First-principles data

AlNiTa2 (#99); r2SCAN; reflectance (450 nm): 49 %; reflectance (550 nm): 54 %; reflectance (633 nm): 54 %; reflectance (650 nm): 54 %
Ag2AuLa3 (#65); r2SCAN; reflectance (450 nm): 47 %; reflectance (550 nm): 59 %; reflectance (633 nm): 53 %; reflectance (650 nm): 53 %
Al2Cu3PdTi2 (#115); r2SCAN; reflectance (450 nm): 39 %; reflectance (550 nm): 40 %; reflectance (633 nm): 44 %; reflectance (650 nm): 45 %
IrPd2Rh5 (#139); r2SCAN; reflectance (450 nm): 76 %; reflectance (550 nm): 80 %; reflectance (633 nm): 82 %; reflectance (650 nm): 82 %
NpB6 (neptunium hexaboride) (#221); r2SCAN; reflectance (450 nm): 30 %; reflectance (550 nm): 41 %; reflectance (633 nm): 45 %; reflectance (650 nm): 46 %
ScCuSi (P-62m); r2SCAN; reflectance (450 nm): 46 %; reflectance (550 nm): 49 %; reflectance (633 nm): 49 %; reflectance (650 nm): 50 %
CCa2Mn2Si2 (#139); r²SCAN+rVV10; reflectance (450 nm): 45 %; reflectance (550 nm): 47 %; reflectance (633 nm): 46 %; reflectance (650 nm): 46 %
ZrTa4Ir5 (P4/mmm); r2SCAN; reflectance (450 nm): 55 %; reflectance (550 nm): 51 %; reflectance (633 nm): 44 %; reflectance (650 nm): 43 %
SrLaIn4 (F-43m); r2SCAN; reflectance (450 nm): 61 %; reflectance (550 nm): 54 %; reflectance (633 nm): 57 %; reflectance (650 nm): 59 %
Ca2Cu3Sn4Zn (#115); r2SCAN; reflectance (450 nm): 51 %; reflectance (550 nm): 44 %; reflectance (633 nm): 48 %; reflectance (650 nm): 49 %
NiCuGa2 (Pnma); r2SCAN; reflectance (450 nm): 52 %; reflectance (550 nm): 59 %; reflectance (633 nm): 56 %; reflectance (650 nm): 55 %
antiperovskite CInTi3; r2SCAN; reflectance (450 nm): 61 %; reflectance (550 nm): 50 %; reflectance (633 nm): 47 %; reflectance (650 nm): 47 %
Th3Pt4 (R-3); r2SCAN; reflectance (450 nm): 44 %; reflectance (550 nm): 47 %; reflectance (633 nm): 52 %; reflectance (650 nm): 52 %
Ti3FeRu4 (P4/mmm); r2SCAN; reflectance (450 nm): 60 %; reflectance (550 nm): 59 %; reflectance (633 nm): 59 %; reflectance (650 nm): 59 %
Al3AuHf3Pd2 (#189); r2SCAN; reflectance (450 nm): 59 %; reflectance (550 nm): 53 %; reflectance (633 nm): 55 %; reflectance (650 nm): 55 %
La4As2TeS (Imma); r²SCAN+rVV10; reflectance (450 nm): 27 %; reflectance (550 nm): 27 %; reflectance (633 nm): 19 %; reflectance (650 nm): 18 %